{"compound": "Ga2Bi5O12", "space_group": "C2/m", "method": "r2SCAN meta-GGA", "remark": "the magnetic order is undecided", "magnetic moment [μB/atom]": 0.05}